crystal & space group & system & theory & remark & result \\
\hline
4-layer GaSe with AbbA BccB CaaC AccA stacking & - & stacking listed bottom to top, anions in uppercase & r²SCAN+rVV10 & not checked against measurements & mean electrostatic potential at layer 2's atoms minus layer 1's (from the bottom) -10.7 mV; electron transfer upward from layer 1 to layer 2 0.60 ×10¹² cm⁻²; mean electrostatic potential at layer 3's atoms minus layer 2's (from the bottom) -18.2 mV; electron transfer upward from layer 2 to layer 3 0.64 ×10¹² cm⁻²; mean electrostatic potential at layer 4's atoms minus layer 3's (from the bottom) -7.0 mV; electron transfer upward from layer 3 to layer 4 0.02 ×10¹² cm⁻² \\
surface decomposition of Al(C2H5)F2* to Al(C2H5)F* + F* on the Al termination of NiAl(100) & - & - & harmonic transition-state theory on r²SCAN+rVV10//rev-vdW-DF2 & the same calculation in rev-vdW-DF2 missed its lab check on barriers & log10 of the forward rate constant in s⁻¹ (200 °C) 7.0; log10 of the forward rate constant in s⁻¹ (300 °C) 8.1; log10 of the forward rate constant in s⁻¹ (400 °C) 8.8; log10 of the backward rate constant in s⁻¹ (300 °C, per site at unit coverages) 8.6; log10 of the reaction probability per collision from the gas (300 °C) 0.0 \\
Si2N2O & Cmc21 & B–P complex (B_Si–P_Si), most stable configuration of each charge state & HSE06 & not checked against measurements & lowest principal value of the elastic dipole (positive if it expands the crystal) (charge 0) -12.2 eV; middle principal value of the elastic dipole (positive if it expands the crystal) (charge 0) -8.3 eV; highest principal value of the elastic dipole (positive if it expands the crystal) (charge 0) 2.4 eV \\
Al3Ir & P63/mmc & freestanding nanowire (growth direction [0001], diameter 0.45 nm), wire stoichiometry Al6Ir2, 8 atoms in the 1D unit cell & r2SCAN & this method missed its lab check on elements' work functions; partly reconstructed from the ideal cut; magnetic here, unlike the bulk, perhaps spuriously & work function 4.19 eV \\
a 6-atom Mg cluster on monolayer MoTe2 & - & lowest form found, unreacted with the surface & rev-vdW-DF2 & the same calculation in r2SCAN+rVV10 missed its lab check & binding energy per atom against isolated adatoms (positive if bound) 0.32 eV; energy to detach one atom as an isolated adatom 0.32 eV; energy per atom relative to the bulk metal 0.76 eV; binding energy per atom against free atoms (positive if bound) 0.61 eV; energy to split into adsorbed clusters of 4 and 2 atoms 0.58 eV; energy to split into adsorbed clusters of 3 and 3 atoms 0.41 eV \\
argutite (GeO2) & - & Ir substituting for Ge (Ir_Ge), charge +1, spin 1, about D2h symmetry, nucleus: O with 2 Ge at 1.89 to 1.95 Å and 1 Ir at 1.93 Å, 1.93 Å from the atom with the most spin, mean of 4 alike & PBEsol on HSE06 geometries & - & isotropic ¹⁷O hyperfine coupling a -3.51 MHz; axial ¹⁷O hyperfine coupling b (A∥ = a + 2b) -11.9 MHz; quadrupole coupling eQVzz/h of ¹⁷O 5.66 MHz; net spin on the atom (in its Voronoi cell) 0.145 electrons \\
a single C adatom on bare GaAs(110) & - & - & rev-vdW-DF2 & the same calculation in r2SCAN+rVV10 missed its lab check on barriers; the adatom is metastable, as it's lower once it enters or rearranges the surface; it may sink or react before it hops; assumes that the spin changes freely along the path & hopping diffusion barrier in the easiest direction 0.923 eV; hopping diffusion barrier in the second easiest direction 2.243 eV \\
clean cubic TaN(100) in a distorted geometry & - & Cl atom (bonded to Al, and to Ta of the surface) of intact adsorbed AlMe2Cl, surface coverage 0.65 nm⁻² & RPBE ΔSCF on r²SCAN+rVV10 geometries & its lab check passed, but had no case like this; the thin slab distorts; the surface is metastable, as it has a lower form; the slab is probably too thin, so it may be 0.4 eV off & core-level Cl 2p3/2 binding energy (from the Fermi level, calibrated to one measured line) 200.22 eV \\
α-cristobalite SiO2(101) with 4.9 single silanols per nm² & - & reaction O-SiH3* + HCOOH → O-SiH2(O2CH)* + H2 (co-reactant's ligand exchange; following O-H* + SiH3(NiPr2) → O-SiH3* + HNiPr2; the grafted Si is bonded to one O of the surface), 1.63 nm² cell & transition-state theory on HSE06-D3(BJ)//r²SCAN+rVV10 & r2SCAN+rVV10 missed its lab check on barriers & log10 of the rate of crossing the barrier in s⁻¹ (from the gas at 1 Torr, per free site, 100 °C) -7.6; log10 of the rate of crossing the barrier in s⁻¹ (from the gas at 1 Torr, per free site, 200 °C) -6.0; log10 of the rate of crossing the barrier in s⁻¹ (from the gas at 1 Torr, per free site, 300 °C) -4.9; log10 of the rate of crossing the barrier in s⁻¹ (from the gas at 1 Torr, per free site, 400 °C) -4.2; log10 of the rate constant of crossing the barrier in s⁻¹ (from the adsorbed state, 100 °C) -5.7; log10 of the rate constant of crossing the barrier in s⁻¹ (from the adsorbed state, 200 °C) -2.1 \\
freestanding ZrO2 membrane with (010) faces and 6 cation layers, derived from the polar oIII polymorph (Pca2_1) & - & La-doped in the outermost cation plane, 2 Zr replaced and 1 O removed per 2×1 cell of 54 Å², no adsorbates, polar axis c & r²SCAN+rVV10 & not checked against measurements; includes a lasting rearrangement of the host & mean effective coordination number of La 5.55; mean bond length of La 2.421 Å; mean Bader charge of La 2.16 e; shortest distance from La to La 4.66 Å; shortest distance from La to O vacancy 2.79 Å; mean change in the bond vectors far from the dopants 0.02 Å \\
zinc-blende SiGe & F-43m & vacancy of Si next to interstitial H, an ordered alloy, net spin 1 μB at charge 0 and 2 μB at charge -1 & DD-r²SCAN & the spin is unsure; such values missed their lab check & emission width at 0 K (electron capture at charge 0) 0.08 eV; emission width at 0 K (hole capture at charge -1) 0.06 eV \\
vacuum-separated HfO2 (010) slab containing 6 cation planes and constructed from the antipolar orthorhombic structure (space group Pbca) & - & indices w.r.t. 10.0×5.2×5.0 Å cell, O swapped for 2 F on both sides, 2× per side per 50 Å² & r²SCAN+rVV10 & the same calculation in HSE06 missed its lab check; the k-mesh can miss a band edge & ionisation energy (from the bulk band edge, mean of both faces) 8.37 eV \\